Within DFT (PBEsol), neutral V(Ge) in tetragonal Na2CdGeO4 (I-4) (40-atom cell) is found to have a cell spin magnetic moment of 4 μB and a maximum site-projected spin moment of 0.910 μB.
Hf(Mg) in magnesia (1 in 27) was studied in BEEF-vdW, where its cell spin magnetic moment equals 1.926 μB and its maximum site-projected spin moment equals 1.159 μB.